| Crystal | Symmetry | Case | Functional | Result | experiment |
|---|---|---|---|---|---|
| Hf4NbMoN6 | Amm2 | - | r²SCAN | lattice parameter a 5.506 Å; unit-cell parameter b 9.208 Å; length of lattice vector c 5.294 Å; density 12.21 g cm⁻³; average nearest-neighbor distance ⟨d_NN⟩ 2.221 Å; mean N–neighbor distance (6 nearest neighbors) 2.241 Å | - |
| Ti3B4 | Immm | Br substituting for B (3-fold site), 12.5% Br | r²SCAN | lattice parameter a 3.142 Å; unit-cell parameter b 3.350 Å; length of lattice vector c 14.25 Å; mean distance between the dopant and its 3 nearest neighbours 2.275 Å; ΔV/V (per-atom volumes) 10.70 % | - |
| Ca2Pd3Ga | R-3m | Ta_Ca, Ta doping level: 25% | r²SCAN | lattice parameter a 5.528 Å; length of lattice vector c 12.25 Å; mean distance between the dopant and its 16 nearest neighbours 3.143 Å; ΔV/V (per-atom volumes) -3.886 % | - |
| SnFBr | P21/m | O_F, 1 in every 12 substituted | r2SCAN+rVV10 | lattice parameter a 6.283 Å; unit-cell parameter b 4.368 Å; length of lattice vector c 6.118 Å; mean distance between the dopant and its 5 nearest neighbours 2.294 Å; ΔV/V (per-atom volumes) -0.565 % | - |
| Zr3Co2Cu | P4/mmm | - | r²SCAN | lattice parameter a 3.197 Å; length of lattice vector c 9.552 Å; density 7.739 g cm⁻³; average nearest-neighbor distance ⟨d_NN⟩ 2.753 Å; minimum nearest-neighbour distance 2.738 Å | - |
| ordered AlAs0.375Sb0.625 | Pm | - | r²SCAN | lattice parameter a 5.971 Å; unit-cell parameter b 8.478 Å; length of lattice vector c 8.483 Å | - |
| VRu3 | Cmcm | - | GGA-PBEsol | lattice parameter a 5.394 Å; unit-cell parameter b 9.319 Å; length of lattice vector c 4.213 Å; density 11.11 g cm⁻³; average nearest-neighbor distance ⟨d_NN⟩ 2.603 Å; mean V–neighbor distance (12 nearest neighbors) 2.649 Å | - |
| Y2Ni2Ga | Immm | - | r²SCAN | lattice parameter a 4.173 Å; unit-cell parameter b 5.333 Å; length of lattice vector c 8.242 Å; density 6.607 g cm⁻³; average nearest-neighbor distance ⟨d_NN⟩ 2.634 Å; mean Ga–neighbor distance (4 nearest neighbors) 2.527 Å | - |
| NbVO5 | Pmn21 | Mo substituting for Nb, 25% Mo | HSE | lattice parameter a 3.706 Å; unit-cell parameter b 4.080 Å; length of lattice vector c 12.18 Å; mean distance between the dopant and its 6 nearest neighbours 1.939 Å; ΔV/V (per-atom volumes) 0.227 % | - |
| SrMg5In2 | Immm | Sn_In, 1 in every 6 substituted | r²SCAN | lattice parameter a 4.552 Å; unit-cell parameter b 8.526 Å; length of lattice vector c 10.97 Å; mean distance between the dopant and its 7 nearest neighbours 2.964 Å; ΔV/V (per-atom volumes) -0.272 % | - |
| Ga5Al2Sb7 | I-4m2 | Te_Sb (site 4 of 4), 1 in every 14 substituted | r²SCAN | lattice parameter a 4.383 Å; length of lattice vector c 42.89 Å; mean distance between the dopant and its 4 nearest neighbours 2.746 Å; ΔV/V (per-atom volumes) 1.413 % | - |
| B19 MoRh | Pmma | - | r²SCAN | lattice parameter a 4.402 Å; unit-cell parameter b 2.734 Å; length of lattice vector c 4.812 Å; density 11.40 g cm⁻³; average nearest-neighbor distance ⟨d_NN⟩ 2.696 Å; minimum nearest-neighbour distance 2.696 Å | - |
| zircon-type yttrium orthovanadate | - | - | HSE | lattice parameter a 7.122 Å; length of lattice vector c 6.270 Å; density 4.258 g cm⁻³; average nearest-neighbor distance ⟨d_NN⟩ 1.800 Å; mean V–neighbor distance (4 nearest neighbors) 1.698 Å | a = 7.105, c = 6.29 Å (wakefieldite), density = 4.23 g/cm³ (zircon, single crystal) |
| ordered GaP0.25As0.75 | Cm | Te_As (site 6 of 6), 1 in every 12 substituted | r²SCAN | lattice parameter a 26.20 Å; unit-cell parameter b 4.013 Å; length of lattice vector c 6.919 Å; mean distance between the dopant and its 4 nearest neighbours 2.679 Å; ΔV/V (per-atom volumes) 2.536 % | - |
| perovskite YTiO3 | Pnma | Mo substituting for Ti, 1 in 8 | r²SCAN | lattice parameter a 5.732 Å; unit-cell parameter b 7.620 Å; length of lattice vector c 5.313 Å; mean distance between the dopant and its 6 nearest neighbours 2.093 Å; ΔV/V (per-atom volumes) 0.851 % | - |
| LuB2C2 | P4/mbm | N_C, N doping level: 25% | r²SCAN | lattice parameter a 5.257 Å; length of lattice vector c 3.477 Å; mean distance between the dopant and its 3 nearest neighbours 1.532 Å; ΔV/V (per-atom volumes) -1.191 % | - |
| LuInO3 | Pnma | - | HSE | lattice parameter a 5.710 Å; unit-cell parameter b 8.187 Å; length of lattice vector c 5.405 Å; density 8.879 g cm⁻³; average nearest-neighbor distance ⟨d_NN⟩ 2.139 Å; minimum nearest-neighbour distance 2.111 Å | LuInO3 (P63cm): density = 8.3 g/cm³ |
| strontium orthostannate (Sr2SnO4) | Cmce | In_Sn, 1 in every 4 substituted | r²SCAN | lattice parameter a 5.737 Å; unit-cell parameter b 12.51 Å; length of lattice vector c 5.860 Å; mean distance between the dopant and its 6 nearest neighbours 2.118 Å; ΔV/V (per-atom volumes) 1.089 % | - |
| chalcopyrite silver aluminum sulfide | I-42d | Fe_Ag, 1 in every 8 substituted | HSE | lattice parameter a 5.692 Å; length of lattice vector c 10.43 Å; mean distance between the dopant and its 4 nearest neighbours 2.437 Å; ΔV/V (per-atom volumes) -1.360 % | - |
| CaRhGa3 | I4mm | Al substituting for Ga (8-fold site), 1 in 15 | r²SCAN | lattice parameter a 4.217 Å; length of lattice vector c 10.70 Å; mean distance between the dopant and its 8 nearest neighbours 2.756 Å; ΔV/V (per-atom volumes) -0.173 % | - |
| Fe2Pd3Ni | C2/m | - | GGA-PBEsol | lattice parameter a 8.231 Å; unit-cell parameter b 3.772 Å; length of lattice vector c 5.260 Å; density 10.39 g cm⁻³; average nearest-neighbor distance ⟨d_NN⟩ 2.606 Å; cell angle beta (conventional cell) 106.6 deg | - |
| ordered Cd0.75Zn0.25S0.5Se0.5 | Amm2 | - | GGA-PBEsol | lattice parameter a 3.927 Å; unit-cell parameter b 10.54 Å; length of lattice vector c 8.203 Å; density 6.112 g cm⁻³; average nearest-neighbor distance ⟨d_NN⟩ 2.488 Å; minimum nearest-neighbour distance 2.426 Å | - |
| ordered Mg0.25Zn0.75S | I-42m | Au_Mg, 1 in every 4 substituted | r²SCAN | lattice parameter a 5.427 Å; length of lattice vector c 11.00 Å; mean distance between the dopant and its 4 nearest neighbours 2.468 Å; ΔV/V (per-atom volumes) -0.113 % | - |
| hexagonal gallium telluride | - | Sn_Te, 1 in every 16 substituted | r2SCAN+D3(BJ) | lattice parameter a 4.106 Å; length of lattice vector c 16.64 Å; mean distance between the dopant and its 3 nearest neighbours 2.546 Å; ΔV/V (per-atom volumes) -0.342 % | - |